| Crystal | Space group | System | Functional | Result |
|---|---|---|---|---|
| AlN | P63mc | ordered alloy with Fe on 1 of 8 Al sites, wurtzite structure, neutral Al7FeN8 cell of symmetry P3m1, in tension along [0001], other stresses relaxed | DFT (r2SCAN) | lateral strain normal to both the tensile axis and [21̄1̄0] at 1% elongation -0.2 %; lateral strain normal to both the tensile axis and [21̄1̄0] at 2.5% elongation -0.5 %; lateral strain normal to both the tensile axis and [21̄1̄0] at 5% elongation -0.9 %; lateral strain normal to both the tensile axis and [21̄1̄0] at 7.5% elongation -1.2 %; lateral strain normal to both the tensile axis and [21̄1̄0] at 10% elongation -1.4 %; lateral strain normal to both the tensile axis and [21̄1̄0] at 12.5% elongation -1.6 % |
| GaN | P63mc | ordered alloy with Al on 1 of 2 Ga sites, wurtzite structure, neutral GaAlN2 cell of symmetry P3m1, Al fills whole (0001) planes, in tension along [0001], other stresses relaxed | DFT (r2SCAN) | lateral strain normal to both the tensile axis and [21̄1̄0] at 15% elongation -1.2 %; lateral strain normal to both the tensile axis and [21̄1̄0] at 16.2% elongation -1.1 %; lateral strain normal to both the tensile axis and [21̄1̄0] at 17.5% elongation -1.0 % |
| Si | Fd3̄m | [110] tensile deformation with full transverse and shear relaxation | DFT (r2SCAN) | transverse strain ε_[001] under an applied tensile strain of 15% -6.2 %; transverse strain ε_[001] under an applied tensile strain of 17.5% -7.6 %; transverse strain ε_[001] under an applied tensile strain of 20% -9.4 %; transverse strain ε_[001] under an applied tensile strain of 22.5% -11.4 %; transverse strain ε_[001] under an applied tensile strain of 25% -13.5 %; transverse strain ε_[001] under an applied tensile strain of 27.5% -15.9 % |